Ni2Co3Ru5 (Amm2), Amm2 order with 60% unlike pairs by OFR2 -> N(E) within ~0.2 eV of E<sub>F</sub> 1.263 states/eV per atom, spin polarisation near the Fermi level -12.70 %, highest spin moment of any atom 1.263 Bohr magnetons
monoclinic ordered Hf<sub>0.5</sub>Ti<sub>0.5</sub>TaO<sub>4</sub> (P2/m) by AM05 -> N(E) within ~0.4 eV of E<sub>F</sub> 0.418 states/eV per atom, spin polarisation near the Fermi level 41.25 %, highest spin moment of any atom 0.820 Bohr magnetons
monoclinic PbHgSe<sub>2</sub> (lead mercury selenide) (C2/m) by DFT-PBEsol -> ΔH<sub>f</sub> -0.30 eV/atom
monoclinic Br (C2/m) by r2SCAN-L (remark: doubtful) -> hole effective mass (harmonic mean over directions) 0.570 m0
tetragonal Hf-Os-Co compound Hf<sub>5</sub>Os<sub>4</sub>Co (P4/mmm) by DFT-HSE06 -> N(E) within ~0.2 eV of E<sub>F</sub> 0.190 states/eV per atom
trigonal Li<sub>2</sub>ThN<sub>2</sub> (lithium thorium nitride) (P-3m1) by DFT-r2SCAN -> bulk modulus B 120 GPa
LiBi2NbO6 (P21/c) by SevenNet-0 (machine-learned potential) -> ΔH<sub>f</sub> -1.86 eV/atom
trigonal Pb5 S3 Sn1 Te3 (P3m1), +2.4% axial strain in the [0001] direction by DFT-PBEsol -> strain energy 2.215 meV per atom, tension-positive uniaxial stress 1.082 GPa
cubic Ag-Cd compound Ag<sub>7</sub>Cd (Fm-3m), lattice fixed to that of Ag<sub>7</sub>In by DFT-r2SCAN (remark: doubtful) -> Hill shear modulus 17.19 GPa, Young's modulus (Voigt–Reuss–Hill average) 48.58 GPa, elastic stiffness coefficient c<sub>11</sub> 103.7 GPa, elastic stiffness coefficient c<sub>44</sub> 28.93 GPa, Poisson's ratio (Hill) 0.413, longitudinal acoustic velocity (polycrystalline average) 3.389 km/s
cubic Ti-Ru-Rh-Al compound TiRuRhAl (F-43m) by DFT-r2SCAN -> Hill shear modulus 133.8 GPa, Young's modulus (Voigt–Reuss–Hill average) 335.4 GPa, elastic stiffness coefficient c<sub>11</sub> 422.3 GPa, elastic stiffness coefficient c<sub>12</sub> 129.3 GPa, elastic stiffness coefficient c<sub>44</sub> 125.9 GPa, Poisson's ratio (Hill) 0.254
triclinic ordered SnPbSe<sub>0.25</sub>S<sub>0.25</sub>Te<sub>1.5</sub> (P-1) by DFT-PBEsol -> average volume per atom 30.5 Å^3/atom
monoclinic RuWMoO<sub>8</sub> (ruthenium tungsten molybdenum oxide) (Cm), -0.75% isotropic strain within the (100) plane by DFT-PBEsol -> average volume per atom 13.0 Å^3/atom